{"compound": "outward diffusion of F at the Rh(111) surface", "system": "the most weakly bound atom of an adsorbed layer of 5.3 F atoms/nm² (3 per cell), with the others left on the surface, from its most stable site 2.15 to 4.3 Å deep to that on the surface", "method": "BEEF-vdW on rescaled rev-vdW-DF2 geometries", "remark": "not checked against measurements; a host atom moved far off its site; metastable, as a structure with a displaced host atom lies lower; a lower route may have been missed", "overall barrier height excluding zero-point energy [eV]": 0.95}
{"compound": "the aqueous cleavage of the In-P bond of In(OH)2(H2O)-PH2 (a cluster model of InP) by HF", "system": "no further explicit waters, etchant at 1 mol/L, a path on which the metal first binds the new group", "method": "PBE0-D3(BJ)/SMD//B3LYP-D4", "remark": "this method missed its lab check; the metal has fewer neighbors than in many solids, so may react far more easily than its film; the metal may hold too few waters; ωB97M-V's barriers on metals are below measured ones", "log10 of the Eyring rate constant per bond (s⁻¹) at 25 °C and 1 M etchant": -3.3}
{"compound": "reaction [Cd(HSO4)(H2O)5]⁺(aq) ⇌ [Cd(SO4)(H2O)5](aq) + H⁺(aq)", "system": "ligand, in any protonation state: sulfate", "method": "ωB97M-V/SMD//B3LYP-D4 with 12 explicit outer waters plus a DLPNO-CCSD(T) correction found without them", "remark": "the same calculation in ωB97M-V/SMD missed its lab check; the method's mean absolute error on like measurements is 1.9 log units", "ionisation constant pKa at 25 °C": -1.1}
{"compound": "low-cristobalite SiO2(101) carrying 4.9 single silanol (≡Si–OH) sites per nm²", "system": "etch step (*O)3Si(CH3) + H2O(g) → (*O)2Si(CH3)(OH) + *OH (H2O breaking the Si-O back bond), 1.63 nm² cell", "method": "transition-state theory on r²SCAN+rVV10", "remark": "this method missed its lab check on barriers", "log10 of the elementary-step rate constant in s⁻¹ from the adsorbed state at T = 25 °C": -21.3, "log10 of the elementary-step rate constant in s⁻¹ from the adsorbed state at T = 250 °C": -6.9, "log10 of the elementary-step rate constant in s⁻¹ from the adsorbed state at T = 600 °C": 0.8}
{"compound": "monoclinic hafnium dioxide", "space_group": "P2_1/c, No. 14", "system": "Sn_Hf-Mg_Hf associate, charge -2", "method": "r2SCAN", "mean Bader charge on 2 O atoms at 1.4 Å from the defect centre [e]": -1.35, "net atomic charge from Bader analysis for one O atom 2.4 Å from the center of the defect [e]": -1.31, "net atomic charge from Bader analysis for one O atom 2.5 Å from the center of the defect [e]": -1.30, "mean Bader charge on 2 O atoms at 2.9 Å from the defect centre [e]": -1.36, "mean Bader charge on 2 O atoms at 3.1 Å from the defect centre [e]": -1.35, "mean Bader charge on 2 O atoms at 3.3 Å from the defect centre [e]": -1.31}
{"compound": "electron-impact dissociative ionization of gaseous GeH3(hmds) to neutral GeH3 and a rearranged hmds⁺ cation, with 2 electrons leaving", "system": "hmds: bis(trimethylsilyl)amido", "method": "r²SCAN-D4//ωB97X-D3(BJ)", "remark": "not checked against measurements", "thermodynamic energy threshold E_thr at 0 K [eV]": 9.26}
{"compound": "bare SnO2(110) in the rutile structure", "system": "ordered monolayer of the carboxylic acid C3H6O2 (R-COOH → RCOO* + H*, R = ethyl, H* on a surface anion)", "method": "rev-vdW-DF2", "remark": "not checked against measurements; sensitive to the slab's thickness; a small difference, which magnifies errors; at one density or more, not every molecule is bonded to the surface; at one density or more, protons moved, so the layer isn't quite the equation's product", "ΔE_rxn per additional molecule for a coverage change from 3.11 to 4.66 nm⁻² (exothermic if negative) [eV]": -0.9}
{"compound": "Zn2SnO4 (P4122):Ta_Sn 12.5%, 1.5×10²¹ cm⁻³", "system": "periodic array of neutral dopants, at the undoped r2SCAN lattice, no spin-orbit coupling", "method": "LAK on r²SCAN geometries", "remark": "the same calculation in HSE06 missed its lab check", "EF − EV [eV]": 3.692, "blue shift of the absorption edge [eV]": 1.424, "electron effective mass from the plasma frequency [m₀]": 0.511, "unscreened Drude plasma energy [eV]": 2.04}
{"compound": "C substituting for O, with H added, near the a-Al2O3/a-InGaZnO4 interface", "system": "3.5 Å into the amorphous InGaZnO4 from interface 2", "method": "HISS", "remark": "one site in one model; a nearby site is lower; a lower state of another sort isn't counted; includes a wider rearrangement of the stack; an unsure charge correction; not checked against measurements", "detachment energy of hydrogen as a free atom, with the charge state staying at +4 [eV]": 0.97, "H binding energy with EF at the conduction band edge of a-InGaZnO4 (free-atom reference, positive = bound) [eV]": 3.82}
{"compound": "antipolar o-HfO2 (Pbca) with 6.25% Nd cation substitution compensated by 1.56% vacancies on the O sublattice", "system": "clamped to the polar phase's (001) plane at -2% biaxial strain, in its own lowest orientation, one quasi-random Hf30Nd2O63 cell", "method": "r²SCAN+rVV10", "volume per cation [Å³]": 33.44, "average in-plane stress (positive = tensile, negative = compressive) [GPa]": -0.1}
{"compound": "cuprite (dicopper oxide)", "system": "V_Cu-Zn_Cu associate, charge 0, atom: Cu with 2 O at 1.85 to 1.86 Å, 2.7 Å from the defect", "method": "PBEsol ΔSCF on r²SCAN geometries", "remark": "such values missed their lab check, which had only other elements", "Cu 2p BE shift vs. pristine crystal [eV]": 0.15}
{"compound": "R3m InGaZnO4 with Hf substituted for 4% of the Zn atoms (4.9×10²⁰ cm⁻³)", "system": "crystal with Ga and Zn in separate layers, periodic array of neutral dopants, at the undoped r2SCAN lattice, no spin-orbit coupling", "method": "TASK on r²SCAN geometries", "remark": "not checked against measurements", "Fermi level position above the conduction band edge of the undoped host in the rigid-band approximation (RBA) at the same electron count [eV]": 1.051, "N(EF) of the undoped host with rigid bands filled to the same electron concentration [per eV per cm³]": 1.7e+21}
{"compound": "one Sc atom filling a monovacancy 1.4 Å beneath the Mo(100) surface", "method": "rev-vdW-DF2", "Δz of Sc from the topmost clean-surface atoms (positive outward) [Å]": -1.30, "off-site displacement of Sc [Å]": 0.14, "nearest-neighbor Sc–Mo distance [Å]": 2.76, "q_Bader(Sc) [e]": 1.19, "largest host-lattice atomic displacement u_max [Å]": 0.58}
{"compound": "cubic BAs", "space_group": "F-43m", "system": "interstitial Fe, charge +1, 3 unpaired electrons, no free-carrier scattering, 1e20 defects/cm³", "method": "r²SCAN + T-matrix and Boltzmann transport", "remark": "this method missed its lab check on dopants that give free carriers; leaves out scattering by the defect's spin or reorientation; rough, as its electronic state depends on the k-points", "lattice contribution to thermal conductivity at 300 K including boundary scattering with Lb = 20 nm [W/mK]": 17.1, "lattice contribution to thermal conductivity at 300 K including boundary scattering with Lb = 100 nm [W/mK]": 40.3, "lattice contribution to thermal conductivity at 300 K including boundary scattering with Lb = 1000 nm [W/mK]": 74.6}
{"compound": "the first transition state in the aqueous cleavage of the Si-Ge bond of Si(OH)2-Ge on an edge of a ten-atom cage cut from silicon and capped with H, as on a (100) face, with Si elsewhere (a cluster model of SiGe) by F⁻", "system": "3 further explicit waters, etchant at 1 mol/L, associative path; at this point: Si-F forms", "method": "ωB97M-V/SMD//B3LYP-D4", "WBI of the Si–Ge bond to the leaving group": 0.82, "net atomic charge of the silicon centre from intrinsic atomic orbitals [e]": 1.22, "intrinsic atomic orbital (IAO) charge of the departing germanium [e]": -0.19, "Wiberg bond index (WBI) for the incipient Si–F bond": 0.18}
{"compound": "fifth transition state in the aqueous cleavage of the Si-N bond of SiF3-NHCH3 (a cluster model of SiCN) by water (helped by H3PO4)", "system": "3 further explicit waters, etchant at 1 mol/L, associative path; at this point: Si-N breaks", "method": "ωB97M-V/SMD//B3LYP-D4", "WBI of the Si–N bond to the leaving group": 0.10, "net atomic charge of the silicon centre from intrinsic atomic orbitals [e]": 2.09, "intrinsic atomic orbital (IAO) charge of the departing nitrogen [e]": -0.68}
{"compound": "tellurium substituting for selenium in a free-standing 2H Janus MoSSe single layer", "method": "rev-vdW-DF2", "thermodynamically stable charge state with the Fermi level at mid-gap [e]": 0.00}
{"compound": "reaction Ni(EtCp)2* → Ni(EtCp)* + (EtCp)* on Al/Ni-terminated NiAl(110) precovered with 2.4 (EtCp) per nm²", "system": "1.64 nm² cell", "method": "harmonic transition-state theory on RPBE//rev-vdW-DF2", "remark": "the layer rearranges into a higher form than its reference, and a lower one may exist; the search may have missed a lower arrangement of the layer; DFT didn't follow the whole path; the saddle is mainly another motion than the bond's breaking; may be too fast, as any rise to the separated fragments isn't counted", "log10 γ (reaction probability per gas-phase collision with the surface, no blocking by the layer, 300 °C)": -47.8}
{"compound": "N on O's site with added H near the interface of amorphous SiO2 on amorphous InGaZnO4", "system": "1.1 Å into the amorphous InGaZnO4 from interface 2", "method": "HSE06", "remark": "one site in one model; includes a wider rearrangement of the stack; the passivant doesn't stay bonded at the defect; an unsure charge correction; not checked against measurements", "detachment energy of hydrogen as a free atom, with the charge state staying at +2 [eV]": 3.31}
{"compound": "La2O3 (amorphous)", "system": "reaction La-O + HCl → La-Cl + H-O of one molecule with one La-O bond, at one 2.33 Å bond picked for a low transition state, with the attacked La bonded to 5 O, and the leaving O to 3 La at angles of 104° and 141° to the bond", "method": "PBE0-D3(BJ) on r²SCAN+rVV10 geometries", "remark": "a learned potential made the glass", "calculated HOMO–LUMO gap at Γ of the initial molecule-free cell [eV]": 5.41}
{"compound": "amorphous In-Ga-Zn-O (In:Ga:Zn = 1:3:6)", "system": "O atom (bonded to 4 Zn at 1.94 to 2.05 Å), defect-free, quenched sample 7", "method": "LAK on r²SCAN geometries", "remark": "such values missed their lab check; a learned potential made the glass", "NQCC C_Q for ¹⁷O [MHz]": -1.73}
{"compound": "scission of the B–O bond in the borosilicate glass model cluster B(OH)2-OSi(OH)3 by aqueous HF2⁻", "system": "6 further explicit waters, etchant at 1 mol/L, associative path", "method": "ωB97M-V/SMD//B3LYP-D4", "remark": "this method missed its lab check", "G_rel of the reactant complex (RC) at 25 °C, with the infinitely separated reactants set to zero [kJ mol⁻¹]": 5.6, "Gibbs free energy of the first transition state (B-F bond formation) relative to the separated reactants at 25 °C [kJ mol⁻¹]": 33.5, "Gibbs free energy at 25 °C of adduct intermediate Int1 referenced to the infinitely separated reactants [kJ mol⁻¹]": 7.8, "ΔG of the second intermediate vs. separated reactants (adduct, 25 °C) [kJ mol⁻¹]": 19.7, "ΔG(TS3, B–O cleavage) vs. separated reactants at 25 °C [kJ mol⁻¹]": 30.4, "relative free energy of the product complex (PC) at 25 °C, with the sum of the isolated reactants set to zero [kJ mol⁻¹]": 11.6}
{"compound": "Al-site In near the a-Al2O3/a-InGaZn4O7 interface", "system": "0.9 Å into the amorphous Al2O3 from interface 2, at a site bonded to 5 O, Fermi level at the VBM of amorphous InGaZn4O7, against tetragonal In and fcc Al", "method": "HISS", "remark": "one site in one model; a hybrid's energy for a metal is a doubtful reference; not checked against measurements", "formation energy for a defect charge of 0 [eV]": 4.56}
{"compound": "clean (-111) face of ZrO2 in the monoclinic phase", "system": "Si atom (in Cl3Si; bonded to 3 Cl, and to Zr of the surface) of the adsorbed product of the step SiCl3* → SiCl2* + Cl* (earlier: Si2Cl6 dissociates at its bond to SiCl3; SiCl3 = trichlorosilyl), coverage 0.75 per nm²", "method": "PBEsol ΔSCF on r²SCAN+rVV10 geometries", "remark": "its lab check passed, but had no case like this; the product may have lower forms", "Si 2p3/2 BE (vs. E_vac of the adsorbate-free surface, one-point calibration to experiment) [eV]": 106.39}